Calculated properties

an isolated pair of neutral Rh and Sb atoms (lowest electronic state found, relative to the separate atoms) was studied in scalar-relativistic PBE0 (remark: not checked against measurements), where its V(r = 0.8 Å) equals 635.5 eV, its V(r = 0.9 Å) equals 399.3 eV, its V(r = 1 Å) equals 257.3 eV, its V(r = 1.1 Å) equals 167.5 eV, its V(r = 1.2 Å) equals 108.3 eV and its V(r = 1.3 Å) equals 69.25 eV.

Within r2SCAN+rVV10, a free-standing (001) film of 9 cation layers cut from rutile (P42/mnm) TiO2 (bare) (remark: not checked against measurements; the k-mesh can miss a band edge) is found to have an IP (average of both sides) of 6.10 eV, an electron affinity averaged over both surfaces of 3.96 eV and a computed electronic band gap (counting any surface states) of 2.1 eV.

the gas-phase dissociative ionization e⁻ + Ag(PMe3) → Ag⁺ + PMe3 + 2 e⁻ was studied in ωB97M-V//ωB97X-D3(BJ) (remark: not checked against measurements; unsure, as CCSD(T) disagrees), where its thermochemical threshold E_th(0 K) equals 7.72 eV.

the binding of SO₄²⁻ to [Cu(H₂O)₆]²⁺ yielding [Cu(SO₄)(H₂O)₅] + H₂O in aqueous solution (ligand, in any protonation state: sulfate) was studied in PBE0-D3(BJ)/SMD//B3LYP-D4 with no outer waters (remark: the same calculation in ωB97M-V/SMD missed its lab check; the method's mean absolute error on like measurements is 8.8 log units), where its binding constant expressed as log10 K at 25 °C equals 12.9.

The reaction Mo(NtBu)2(NMe2)2 → Mo(NtBu)2(NMe2)* + NMe2* (Mo(NtBu)2(NMe2)2 = bis(tert-butylimido)bis(dimethylamido)molybdenum) at a full inhibitor layer of acetic acid (bound by AcOH → C2H3O2* + ½ H2; 5.6 per nm²) on clean TiN(100) (1.78 nm² cell) was studied in r2SCAN+rVV10 (remark: not checked against measurements; a higher saddle may lie on the way; a surface atom is drawn up, over an unknown barrier; from a constrained structure, not a true saddle; the inhibitors move aside, over an unknown barrier), where its energy of the transition state with respect to the separated reactants equals 2.94 eV and its inhibitor-induced shift in transition-state energy (inhibited minus uninhibited surface, each at its best site) equals 5.96 eV.

Within ωB97M-V//PBE0-D3(BJ), the gas-phase reaction NiCp2 + H2O → NiCp(OH) + CpH (remark: not checked against measurements; unsure, as CCSD(T) disagrees) is found to have a ΔH_rxn at 298 K of 95.0 kJ/mol, a reaction Gibbs energy, Δ_rG, at T = 298 K and p = 1 bar of 77 kJ/mol, a reaction Gibbs energy, Δ_rG, at T = 500 K and p = 1 bar of 65 kJ/mol and a reaction Gibbs energy, Δ_rG, at T = 700 K and p = 1 bar of 54 kJ/mol.

Within ωB97M-V/SMD//B3LYP-D4, aqueous Si–Si hydrolysis of the silicon model cluster SiH(SiH₃)(OH)–SiH₃ (3 further explicit waters, in pure water, associative path) (remark: this method missed its lab check) is found to have an electronic energy of the post-reaction complex with respect to the separated reactants of -124.7 kJ/mol.

Within HSE06, a helium interstitial defect in cubic diamond (carbon) (in the lowest form on its migration path) (remark: the same calculation in r2SCAN missed its lab check) is found to have a principal value of the isotropic elastic dipole tensor, P, for q = 0 (positive = expansive) of 12.0 eV.

thermal ALD of Mo on Mo(110) from MoOCl3, then CH3CH2OH (doses: 10 Pa for 2 s then 100 Pa for 10 s, with 5 s purges) was studied in a mean-field microkinetic model on optB88-vdW//rev-vdW-DF2 (worse than guessing on published processes) (remark: this model missed its lab check; saturation is unsure, as dense layers rebuild the surface; no growth of Mo, with solid C favoured; that may be false, as this functional puts deposition too far uphill; not yet steady), where its net Mo growth per cycle at 300 °C equals 0.053 atoms/nm².

Within r2SCAN+rVV10, Mg-Hf codoped zincblende AlN with 12.5% and 12.5% of the cations replaced, respectively (stress-free, one quasi-random Al36Mg6Hf6N48 cell) (remark: not checked against measurements) is found to have an a-axis lattice parameter of 4.476 Å.

CH₃C(CH₂)CH₃_ads on iridium (111) was studied in optB88-vdW//rev-vdW-DF2 (remark: the same calculation in rev-vdW-DF2 missed its lab check on binding energies), where its harmonic free energy of adsorption at 10 Pa and 200 °C equals 0.05 eV, its harmonic free energy of adsorption at 10 Pa and 300 °C equals 0.32 eV and its harmonic free energy of adsorption at 10 Pa and 400 °C equals 0.60 eV.

intermediate 2 of the Si(NH₂)₂(OH)-NH₂ + HF reaction (Si–N cleavage, aqueous, silicon nitride cluster model) (3 further explicit waters, etchant at 1 mol/L, associative path; at this point: adduct) was studied in B3LYP-D4/C-PCM, where its Si(central)–N(leaving) bond length equals 1.985 Å, its d(Si–F) of the new bond equals 1.718 Å and its angle subtended at the central atom by the added group and the leaving group equals 179 degrees.

Within CCSD(T)//ωB97X-D3(BJ), the gas-phase dissociative electron attachment e⁻ + SrCp → Sr + Cp⁻ (remark: not checked against measurements) is found to have a thermochemical threshold E_th(0 K) of 1.16 eV.

gaseous Ru(EtCp)(CO)2 (name: dicarbonyl(ethylcyclopentadienyl)ruthenium) was studied in ωB97X-D3(BJ), where its zero-point energy equals 4.329 eV.

Within transition-state theory on optB88-vdW//r2SCAN+rVV10, the reaction C3H9OSi* + H2O → C3H10OSi + OH* at a full inhibitor layer of methoxytrimethylsilane (bound by SiMe3(OMe) + H* → SiC3H9* + CH4O; 2.5 per nm²) on amorphous HfO₂ with 6.7 OH/nm² (1.19 nm² cell, gas at 10 Pa) (remark: r2SCAN+rVV10 missed its lab check on layers' densities and losses; one patch of a glass that a learned potential made) is found to have an Arrhenius activation energy E_a with the adsorbed state as initial state, T = 250 °C of 0.96 eV, a log10 of the first-order rate constant for reaction of the adsorbed species, in s⁻¹, at 250 °C of 3.1, a lg(k_rev/s⁻¹), T = 250 °C of 9.4, an Arrhenius activation energy of the gaseous product's desorption step, 250 °C of 0.64 eV, a log10 of the first-order rate constant for desorption of the gaseous product in s⁻¹ at 250 °C of 11.0 and a log10 of the probability of reaction per gas-surface collision at 250 °C of -5.3.

A C atom (in C5H5; bonded to H and 2 C, and to 2 W of the surface) of the adsorbed product of the step RuCp2 → Ru(C5H5)* + C5H5* on bare W(110) (coverage 0.88 per nm²) was studied in PBEsol ΔSCF on r2SCAN+rVV10 geometries (remark: its lab check passed, but had no case like this; the product may have lower forms), where its C 1s binding energy (referenced to the Fermi level, calibrated to one measured line) equals 284.41 eV.

the gas-phase reaction Al(N(CH3)2)(CH3)2 → Al(CH3) + N(CH3)3 was studied in CCSD(T)//PBE0-D3(BJ) (remark: not checked against measurements), where its Δ_rH(298 K) equals 254.5 kJ/mol.

MgAlSi (Pnma) was studied in PBEsol + Boltzmann transport (remark: the same calculation in r2SCAN missed its lab check), where its ρ_a(295 K), phonon-limited equals 28.4 μΩ-cm, its b-axis phonon-limited resistivity at 295 K equals 7.38 μΩ-cm, its phonon-limited electrical resistivity along c at 295 K equals 9.88 μΩ-cm and its orientationally averaged phonon-limited resistivity at 295 K equals 11.0 μΩ-cm.

the rupture of the Si–N bond of Si(NH₂)₂(OH)-NHSiH₃ (a model cluster for silicon nitride) by a water molecule with the aid of the F⁻ anion in aqueous solution (3 further explicit waters, etchant at 1 mol/L, associative path) was studied in LC-ωPBE-D3(BJ)/SMD//B3LYP-D4 (remark: this method missed its lab check), where its Gibbs energy change ΔG for forming the prereaction complex from the separated reactants at 25 °C equals 16.6 kJ/mol, its Gibbs energy of activation Δ‡G for TS1 measured from the isolated reactants (formation of the Si-O bond, 25 °C) equals 77.0 kJ/mol, its Gibbs free energy of the first intermediate (adduct) relative to the separated reactants at 25 °C equals 59.8 kJ/mol, its G(TS2, 2 H transfers) − G(separated reactants) at 25 °C equals 59.1 kJ/mol, its Gibbs free energy of the second intermediate (adduct) relative to the separated reactants at 25 °C equals 3.1 kJ/mol and its G_rel of the 3rd intermediate (adduct, T = 25 °C, zero at isolated reactants) equals 54.0 kJ/mol.

Within rev-vdW-DF2, SiO adsorbed on Al/Rh-terminated RhAl(110) (remark: this method missed its lab check on binding energies) is found to have a harmonic free energy of adsorption at 10 Pa and 200 °C of -1.53 eV, a harmonic free energy of adsorption at 10 Pa and 300 °C of -1.28 eV and a harmonic free energy of adsorption at 10 Pa and 400 °C of -1.03 eV.

Within transition-state theory on optB88-vdW//r2SCAN+rVV10, the reaction [C2H5O]* + MoF6 → F* + [C2H5O]MoF5 at a full inhibitor layer of ethanol (bound by EtOH + OH* → C2H5O* + H2O; 3.4 per nm²), less one molecule per cell, on amorphous SiO₂ with 4.1 OH/nm² (1.45 nm² cell, gas at 10 Pa) (remark: not checked against measurements; one patch of a glass that a learned potential made; the slab has a lower form; with estimated vibrations) is found to have a log10 of the first-order rate constant for reaction of the adsorbed species, in s⁻¹, at 400 °C of 1.5.

Within HSEsol, Ni on Y's site in cubic Y2O3 (Ia-3) (in its lowest form at each charge) (remark: the supercell may bias an open shell's anisotropy; not checked against measurements) is found to have a lowest principal value of the force dipole tensor at defect charge q = 0 (positive when it dilates the crystal) of -18.7 eV, a P_2 (q = 0), elastic dipole tensor eigenvalue with P_1 ≤ P_2 ≤ P_3 (positive for expansion) of -12.1 eV and a P_1 in the 0 charge state (elastic dipole principal values ordered P_1 ≥ P_2 ≥ P_3, positive for dilatation of the crystal) of -9.7 eV.

Within PBEsol, a single Ir adatom on Cu(111) under 3% of biaxial tension (remark: the same calculation in r2SCAN+rVV10 missed its lab check on metal adatoms; functionals disagree on its spin) is found to have an E_ads (vs. isolated atom, negative = bound) of -4.937 eV.

O at the (10-11)[1-210] symmetric tilt grain boundary in hcp Ti (most stable interstitial site, one solute atom per 0.78 nm²) was studied in r²SCAN (remark: this method missed its lab check), where its segregation energy from interstitial solution in bulk titanium (negative when the solute is bound) equals -0.05 eV.